Computed values

Formula, Symmetry, Case, Method, Remark, Result
Si–O scission by 2 HF(aq) in the Si(OH)3-OSiH3 cluster representing SiO2, -, "microsolvated by 3 additional H2O, c(preassociated etchant) = 1 mol/L, associative path", r2SCAN-D4/SMD//B3LYP-D4, this method missed its lab check; the change with temperature is unreliable, "log₁₀(k_TST/s⁻¹) per bond (80 °C, [preassociated etchant] = 1 M) 3.5"
a single Ir adatom on one layer of pseudomorphic Ir on Rh(111), -, -, transition-state theory on r2SCAN+rVV10 with PBEsol's prefactor, not checked against measurements; the program warned about an electronic state; the slab's magnetism may be an artefact; the added element's arrangement is assumed, adatom hop rate per path along the easy diffusion direction at 25 °C 9e+06 s⁻¹; adatom hop rate per path along the easy diffusion direction at 100 °C 1.1e+08 s⁻¹; adatom hop rate per path along the easy diffusion direction at 250 °C 1.9e+09 s⁻¹; adatom hop rate per path along the easy diffusion direction at 400 °C 9.5e+09 s⁻¹
pristine Cu(111), -, "reaction C6H6N* + H2 → aniline + H* at a full inhibitor layer of aniline (bound by aniline → C6H6N* + ½ H2; 5.4 per nm²), 1.48 nm² periodic slab, gas held at 10 Pa", transition-state theory on rev-vdW-DF2//r2SCAN+rVV10, r2SCAN+rVV10 missed its lab check on layers' densities and losses, "Arrhenius activation energy for product desorption into the gas phase at 250 °C 0.58 eV; 250 °C desorption rate constant of the gaseous product, as log10(k/s⁻¹) 12.9"
gaseous Ta(NMe2)3, -, -, PBE0-D3(BJ), -, energy of the triplet above the singlet 15.4 kJ mol⁻¹
clean (100) face of TiN versus amorphous Si3N4 carrying 4.3 NH2 and 4.3 NH groups per square nanometer, -, "initial uptake of (benzene)(1,3-cyclohexadiene)ruthenium after the inhibitor aniline (100 Pa; a layer with a one-molecule gap in each cell wherever it stays), precursor gas at 10 Pa", transition-state theory on r2SCAN+rVV10 (no better than guessing on published processes), "this method missed its lab check on sticking probabilities; first steps on ideal surfaces, not a film's selectivity; one patch of a glass that a learned potential made; the limits are for a further step that takes 1 s or no time; the slab has a lower form; this approach missed its lab check on selectivity; uptake on Si3N4 may be too low; uptake on TiN(100) is rough", lower limit of log10(uptake rate on TiN(100) / uptake rate on Si3N4) at 150 °C -10.7; lower limit of log10(uptake rate on TiN(100) / uptake rate on Si3N4) at 250 °C -8.7; lower limit of log10(uptake rate on TiN(100) / uptake rate on Si3N4) at 350 °C -7.3; upper end of the estimated range of log10 of the TiN(100)-to-Si3N4 uptake rate ratio at 150 °C -6.0; upper end of the estimated range of log10 of the TiN(100)-to-Si3N4 uptake rate ratio at 250 °C -2.1; upper end of the estimated range of log10 of the TiN(100)-to-Si3N4 uptake rate ratio at 350 °C 0.3
layered h-GaN (constrained flat) doped with 4.17 cat.% Be and with O on 4.17% of the anion sites, -, "0 GPa, Ga46Be2N46O2 quasirandom supercell, single configuration", LDA, not checked against measurements, energy above the wurtzite phase 461.5 meV per formula unit
boron–cadmium neutral-atom pair in isolation, -, "lowest electronic state found, relative to the separated-atom limit", scalar-relativistic ωB97M-V, not checked against measurements, pair potential V(r) at r = 0.4 Å 948.2 eV; pair potential V(r) at r = 0.45 Å 696.9 eV; pair potential V(r) at r = 0.5 Å 526.8 eV; pair potential V(r) at r = 0.6 Å 308.0 eV; pair potential V(r) at r = 0.7 Å 178.9 eV; pair potential V(r) at r = 0.8 Å 106.3 eV
4H-SiC, P63mc, "O on C's site, 4H polytype, charge +2, on the C site with 4 Si at 1.88 to 1.90 Å, atom: C with 4 Si at 1.84 to 1.93 Å, 3.1 Å from the defect", HSE06 ΔSCF on r2SCAN geometries, such values missed their lab check, C 1s binding energy shift with respect to the corresponding site in the pristine bulk 0.99 eV; ΔEB(C 1s) relative to the perfect-crystal C site average 1.02 eV
bare Mo(110), -, "reaction Ru(dmbd)(CO)3 → Ru(CO)3* + dmbd* (Ru(dmbd)(CO)3 = tricarbonyl(2,3-dimethylbutadiene)ruthenium), 1.12 nm² cell, gas at 10 Pa", transition-state theory on optB88-vdW//r2SCAN+rVV10, "r2SCAN+rVV10 missed its lab check on sticking probabilities; from a constrained structure, not a true saddle; with estimated vibrations", "log10 of the net rate per site in s⁻¹ at 150 °C, ignoring competing reactions 1.2; log10 of the net rate per site in s⁻¹ at 250 °C, ignoring competing reactions 3.2; log10 of the net rate per site in s⁻¹ at 350 °C, ignoring competing reactions 3.1; log10 of the net rate per site in s⁻¹ at 450 °C, ignoring competing reactions 2.8"
fluorine-doped silicate glass (SiOF) with 7 at% F (Si36F8O68 supercell), -, "reaction Si-F + H2 → Si-H + HF of one molecule with one Si-F bond, mean of representative bonds, n = 3", r2SCAN+rVV10, this method missed its lab check on reaction energies; the glass is a bond-switching model, "E_products − E_reactants (free molecule and empty glass as reactants, byproduct removed to the gas phase) 1.49 eV"
"substrate-free SnO2 film (tetragonal rutile, P42/mnm) with (100) orientation and 5 layers of cations", -, clean surface, HSE06 on r2SCAN+rVV10 geometries, this method missed its lab check; the k-mesh can miss a band edge, ionisation energy I from bulk Ev (mean of top and bottom faces) 9.28 eV
gas-phase reaction SiH3(OSiH3) → SiH2 + SiH3(OH), -, -, CCSD(T)//PBE0-D3(BJ), not checked against measurements, 298 K reaction enthalpy 327.5 kJ mol⁻¹